| Compound | Space group | System | Method | Remark | Result |
|---|---|---|---|---|---|
| cubic rocksalt (B1) GaN with zinc and germanium substituting 16.7% and 16.7% of the cations, respectively | - | σ = 0, single SQS configuration, Ga32Zn8Ge8N48 | r2SCAN+rVV10 | this method missed its lab check | energy relative to the wurtzite phase 803.3 meV per formula unit |
| amorphous HfO2 with a surface OH density of 6.7 nm⁻² | - | band of the Hf-Cl stretch of Cl bonded to Hf (mixed with the antisymmetric Hf-O stretch of OH bonded to two Hf; Hf-O stretch of OH bonded to two Hf; 2 modes per cell) at the reacting site before the step O-H* + O-HfCl3* → (O)2HfCl2* + HCl (earlier: HfCl4 binds at O-H and loses Cl as HCl), cell area 1.2 nm² | rev-vdW-DF2 | one small patch, and a learned potential made the glass | mean length of the stretching bonds 2.358 Å |
| fluorinated monoclinic HfO2(-111), with 18.3 F per nm² | - | reaction Hf(OCH3)* + 3 F* → Hf vacancy + HfF3(OCH3)(g) at a top Hf atom (originally bonded to 6 F; already out on the surface, 6.3 Å from its lattice site), in a rebuilt form of the surface, 1.31 nm² cell | RPBE//r2SCAN+rVV10 | not checked against measurements; includes a rearrangement of the surface; the surface has many rebuilt forms, and lower ones may exist; the surface is metastable, as it has a lower form | desorption energy of the etch product -0.12 eV |
| AlN (space group P63mc) doped with 3.0×10²¹ cm⁻³ O (6.25% of the N sublattice) | - | periodically doped with neutral impurities, r2SCAN cell parameters from before doping, excluding SOC | r²SCAN | the same calculation in HSE06 missed its lab check | rise of the absorption edge (undoped host with as many electrons in rigid bands) 1.128 eV; optical effective mass (undoped host with as many electrons in rigid bands) 0.548 m_e; unscreened plasma energy (undoped host with as many electrons in rigid bands) 2.75 eV |
| an extra La atom in amorphous Zr41Si11N48 | - | relaxed from the largest voids, mean over sites | PBEsol on r2SCAN geometries | the same calculation in r2SCAN missed its lab check; a learned potential made the glass; other atoms move most in some hops; an estimate, as the glass settled further at some sites; single hops understate the barrier to diffusion | solution energy at the easiest hop's saddle (against bulk La) 1.12 eV |
| amorphous phase of InGaZnO4 (3 K/ps quench) | - | O atom (bonded to 1 In and 3 Zn; 3.99 Å from the defect) at an O vacancy holding one H (charge -1; as H on metal; the missing O was bonded to 2 In and 2 Zn; nearest metals In at 1.7 Å, Zn at 1.9 Å, In at 2.1 Å, Zn at 2.4 Å and Ga at 3.4 Å) | r²SCAN | not checked against measurements; a learned potential made the glass; it may ionize in a larger cell; metals trap two of the electrons, and in HSE06 such forms are almost never as stable as charge +1; without the cell's charged background, about 0.2 eV higher per unit of positive charge; with the core hole its sign may differ | initial-state O 1s binding-energy shift (relative to its element's mean in the defect-free film) -0.19 eV; initial-state O 1s binding-energy shift (relative to the same atom without the defect) -0.18 eV |
| the aqueous oxidation of the Si-H bond of Si(SiH3)2F-H (a cluster model of silicon) by ClO⁻ | - | 3 further explicit waters, etchant at 1 mol/L, multistep oxidation | ωB97M-V/SMD//B3LYP-D4 | this method missed its lab check; no saddle was found, so a constrained structure stands in for it | electronic energy of the first transition state relative to the separated reactants (Si-O forms) -24.4 kJ/mol |
| amorphous phase of In-Ga-Zn-O with 10:1:1 cation stoichiometry | - | 13 non-hydroxyl O atoms (those within 4 Å of the defect) at interstitial H (charge -1; as a hydroxyl; nearest metals In at 2.5 Å, In at 2.7 Å, In at 2.8 Å, Ga at 2.8 Å and Ga at 2.9 Å) | r²SCAN | not checked against measurements; a learned potential made the glass; it may ionize in a larger cell; metals trap two of the electrons, and in HSE06 such forms are almost never as stable as charge +1; without the cell's charged background, about 0.2 eV higher per unit of positive charge | mean initial-state O 1s binding-energy shift (relative to the same atoms without the defect) -0.10 eV |
| amorphous Mo72Si18O10 (a-Mo72Si18O10) | - | generated by melt quenching | PBEsol | a learned potential made the glass | typical distance from O to the nearest O 2.57 Å; typical distance from O to the nearest Si 3.18 Å; typical distance from O to the nearest Mo 2.03 Å; typical distance from Si to the nearest Si 3.10 Å; typical distance from Si to the nearest Mo 2.46 Å; typical distance from Mo to the nearest Mo 2.57 Å |
| amorphous In-Ga-Zn oxide (In:Ga:Zn = 1:1:2) | - | O atom (bonded to 1 In, 1 Ga and 2 Zn; 3.81 Å from the defect) at interstitial H (charge -1; as a hydroxyl; nearest metals Zn at 2.4 Å, Zn at 2.5 Å, Zn at 2.6 Å, Zn at 2.7 Å and In at 2.8 Å) | LAK on r2SCAN geometries | such values missed their lab check; a learned potential made the glass; it may ionize in a larger cell; metals trap two of the electrons, and in HSE06 such forms are almost never as stable as charge +1 | quadrupole coupling C_Q of ¹⁷O -2.01 MHz |
| InP | - | Na_In defect, charge -1, spin 1/2, about C3v symmetry, nucleus: Na with 4 P at 2.66 to 2.79 Å, part of the defect, 2.79 Å from the atom with the most spin | DD-PBE0 on HSE06 geometries | the isotropic part lacks core polarization | isotropic ²³Na hyperfine coupling a -2.75 MHz; axial ²³Na hyperfine coupling b (A∥ = a + 2b) 6.27 MHz |
| the reaction ZrI4* + AlI3* → AlI4* + ZrI3* on Al-terminated D023-ZrAl3(110) | - | - | harmonic transition-state theory on rev-vdW-DF2 | this method missed its lab check on barriers; the path's real top is probably higher; only an estimate, as no saddle converged; further bonds break past the saddle | log10 of the forward rate constant in s⁻¹ (200 °C, per site at unit coverages) -1.6; log10 of the forward rate constant in s⁻¹ (300 °C, per site at unit coverages) 1.1; log10 of the forward rate constant in s⁻¹ (400 °C, per site at unit coverages) 3.1; log10 of the backward rate constant in s⁻¹ (300 °C, per site at unit coverages) 13.1 |
| decomposition of SiHCl3* to SiHCl2* + Cl* over silicon-terminated CoSi2(111) with preadsorbed cobalt (5.4 atoms/nm²) | - | surface cell area 1.12 nm² | rev-vdW-DF2 | this method missed its lab check on clean surfaces' barriers; the program warned about an electronic state; DFT didn't follow the whole path; it binds differently on the clean surface | energy of the transition state less that on the clean surface, both relative to the gas -1.37 eV |
| Si–O bond-breaking reaction of water with Si(OSiH3)3-OH (a cluster mimicking SiO2) promoted by H2PO4⁻(aq) | - | plus 3 explicit H2O, etchant conc. 1 M, proceeding associatively | LC-ωPBE-D3(BJ)/SMD//B3LYP-D4 | this method missed its lab check | Gibbs energy of the reactant complex relative to the separated reactants (25 °C) 14.6 kJ/mol; Gibbs energy of the first transition state relative to the separated reactants (Si-O forms, 25 °C) 56.6 kJ/mol; Gibbs energy of the first intermediate relative to the separated reactants (adduct, 25 °C) 50.7 kJ/mol; Gibbs energy of the second transition state relative to the separated reactants (H transfer, 25 °C) 53.1 kJ/mol; Gibbs energy of the second intermediate relative to the separated reactants (adduct, 25 °C) 52.6 kJ/mol; Gibbs energy of the third intermediate relative to the separated reactants (adduct, 25 °C) 51.7 kJ/mol |
| Si | - | nearest-neighbor Ga_Si–Se_Si pair, charge 0, spin 1/2, about C3v symmetry, nucleus: Si with 4 Si at 2.35 to 2.36 Å, 3.86 Å from the atom with the most spin, mean of 3 alike | PBEsol on HSE06 geometries | probably depends on the cell's size; the isotropic part lacks core polarization | isotropic ²⁹Si hyperfine coupling a -8.12 MHz; axial ²⁹Si hyperfine coupling b (A∥ = a + 2b) -0.59 MHz |
| gaseous AlClI | - | name: chloroiodoaluminium | G0W0@ωB97X-D3(BJ)//ωB97X-D3(BJ) | not checked against measurements | binding energy of occupied level 7 (counted from the highest, with levels of like energy grouped) 12.6 eV; binding energy of occupied level 8 (counted from the highest, with levels of like energy grouped) 14.4 eV; binding energy of occupied level 9 (counted from the highest, with levels of like energy grouped) 14.8 eV; binding energy of occupied level 10 (counted from the highest, with levels of like energy grouped) 21.3 eV; binding energy of occupied level 11 (counted from the highest, with levels of like energy grouped) 25.1 eV |
| cyclo[CH(SiI2)CHCHCHCH]* dissociation to cyclo[CH(SiI)CHCHCHCH]* + I* over the Sc/Si-terminated (010) surface of ScSi (indexed with c < a < b) | - | - | r2SCAN+rVV10//rev-vdW-DF2 | the same calculation in rev-vdW-DF2 missed its lab check; only an estimate, as no saddle converged | activation barrier from the adsorbed reactant 0.17 eV |
| amorphous In-Zn-O with In:Zn = 2:1 | - | Zn atom (bonded to 4 O; to 5 O without the defect; 2.33 Å from the defect) at interstitial H (charge -1; as a hydroxyl; nearest metals Zn at 2.3 Å, In at 2.5 Å, In at 2.7 Å, In at 2.8 Å and In at 2.9 Å) | r²SCAN | not checked against measurements; a learned potential made the glass; it may ionize in a larger cell; metals trap two of the electrons, and in HSE06 such forms are almost never as stable as charge +1; without the cell's charged background, about 0.2 eV higher per unit of positive charge; with the core hole its sign may differ | initial-state Zn 1s binding-energy shift (relative to its element's mean in the defect-free film) -0.01 eV; initial-state Zn 1s binding-energy shift (relative to the same atom without the defect) 0.02 eV |
| oxidation of the Ge–Si bond in the SiGe cluster model Ge(SiH3)(OH)F-SiH3 by H2O2 in aqueous solution | - | multistep oxidation in 1 M etchant with 3 extra explicit solvent waters | r2SCAN-D4/SMD//B3LYP-D4 | this method missed its lab check; rough, as its top isn't a saddle; ωB97M-V's barriers for Ge and SiGe are far above those from measured etch rates | Gibbs energy barrier at 25 °C (largest rise from the reactants or any minimum reached first) 58.3 kJ/mol; log10 of the Eyring rate per bond in s⁻¹ (25 °C, 1 mol/L of etchant) 2.6 |
| Si–O bond scission in Si(OH)F2-OSiH3, a molecular model of SiO2, via acidic hydrolysis with H3O⁺ in water | - | no extra explicit waters, [etchant] = 1 mol/L, by an associative mechanism | r2SCAN-D4/SMD//B3LYP-D4 | this method missed its lab check; with so few waters the separated reactants lie too high, so the etchant seems too reactive | Gibbs energy of the reactant complex relative to the separated reactants (25 °C) 8.2 kJ/mol; Gibbs energy of the first transition state relative to the separated reactants (Si-O forms and H transfer, 25 °C) 96.8 kJ/mol; Gibbs energy of the intermediate relative to the separated reactants (adduct, 25 °C) 60.6 kJ/mol; Gibbs energy of the second transition state relative to the separated reactants (Si-O breaks and H transfer, 25 °C) 90.4 kJ/mol; Gibbs energy of the product complex relative to the separated reactants (25 °C) 46.0 kJ/mol |
| cubic rocksalt (B1) GaN with calcium and tin substituting 8.33% and 8.33% of the cations, respectively | - | σ = 0, single SQS configuration, Ga40Ca4Sn4N48 | r2SCAN+rVV10 | - | volume per cation site 20.07 Å³ |
| bare Co(0001) surface | - | C atom (in C2H5; bonded to 3 H and C, and to Co of the surface) of the adsorbed product of the step ZnEt* → Zn* + Et* (earlier: ZnEt2 dissociates at its bond to Et), 1.19 nm⁻² coverage | r2SCAN ΔSCF on r2SCAN+rVV10 geometries | its lab check passed, but had no case like this; the product may have lower forms | core-level C 1s binding energy (from the Fermi level, calibrated to one measured line) 284.80 eV |
| beta-Ga2O3 | C2/m | nearest-neighbor Zr_Ga–V_O pair, Ga site of CN 6 (mean Ga–O 2.00 Å) plus O site of CN 4 (mean O–Ga 2.01 Å), net spin 1 μB at charge +2, 0 μB at charge +1, metastable at charges +2 and +1 | DD-r2SCAN | one charge is never the lowest (negative U); the pair isn't bound at some charges; the host also self-traps holes; such values missed their lab check | emission width at 0 K (hole capture at charge +1) 0.52 eV |
| SiH4 on Si-terminated TaSi2(10-12) with 7.9 preadsorbed CH3O per nm² | - | surface cell area 1.53 nm² | r2SCAN+rVV10//rev-vdW-DF2 | the same calculation in rev-vdW-DF2 missed its lab check on clean surfaces; the surface itself rearranges; the layer rearranges into a lower form than its reference; an adsorbed state may be short-lived; it may split as it lands; the layer has a lower arrangement that the search missed; the search may have missed a lower arrangement of the layer; may include a further rebuilding of the surface; the clean surface was searched harder than the layer; it binds differently on the clean surface | change in adsorption energy from the clean surface (positive if weaker) 0.71 eV |
| interstitially incorporated Ga in amorphous HfO2 | - | in the +2 charge state, mean over the most stable site of each cell | r²SCAN | this method missed its lab check; a learned potential made the glass; charge or spin leaves the guest in some cells | distance from Ga to its nearest atom 1.88 Å |
| amorphous In-Ga oxide (In:Ga = 3:1) | - | O atom (bonded to 4 In at 2.06 to 2.26 Å), defect-free, quenched sample 7 | LAK on r2SCAN geometries | such values missed their lab check; a learned potential made the glass | quadrupole coupling C_Q of ¹⁷O 2.27 MHz |
| insertion WF6(g) + GeH2(g) → W(GeH2F)F5(g) | - | - | r2SCAN-D4//ωB97X-D3(BJ) | the same calculation in ωB97M-V missed its lab check on activation energies | transition-state enthalpy at 298 K (relative to the separated reactants, singlet path, step 1 of 2) 3.5 kJ/mol |
| MgO | - | nearest-neighbor B_Mg–B_Mg pair, charge +1, spin 1/2, about C2 symmetry, nucleus: Mg with 6 O at 2.00 to 2.15 Å and 1 B at 2.43 Å, 2.43 Å from the atom with the most spin, mean of 2 alike | r2SCAN on HSE06 geometries | this charge is never the stable one | quadrupole coupling eQVzz/h of ²⁵Mg -5.59 MHz; net spin on the atom (in its Voronoi cell) 0.002 electrons |
| SiF3CH3(ads) → CH3(ads) + SiF3(ads) on NiSi(010) (Ni–Si termination, axis order b < a < c) | - | - | r2SCAN+rVV10//rev-vdW-DF2 | the same calculation in rev-vdW-DF2 missed its lab check; only an estimate, as no saddle converged | activation barrier from the adsorbed reactant 0.88 eV; energy of the transition state relative to the gas-phase reactant 0.54 eV |
| Ni(111) surface with an adatom | - | reaction Ni* + HCOOH(g) → Ni(HCOO)(g) + 0.5 H2(g) at the added Ni atom (originally bonded to 3 Ni), 1.30 nm² surface cell | rev-vdW-DF2//r2SCAN+rVV10 | not checked against measurements | overall reaction energy per atom removed 2.23 eV |
| bare (110) surface of RuAl | - | ordered monolayer of the alkyne C20H38 (R-C≡CH → RCC* + ½ H2, R = octadecyl), surface density 5.32 molecules per nm², 2 in each cell | r2SCAN+rVV10 on rev-vdW-DF2 geometries | this kind of calculation missed its lab check; r2SCAN+rVV10's magnetism here may be an artefact; such changes were mostly too negative | change in work function on coating -1.27 eV |
| anatase (TiO2) | - | Cr hopping between interstitial positions, path: the lowest for long-range travel, charge +3 | PBEsol | not checked against measurements | migration barrier 0.93 eV |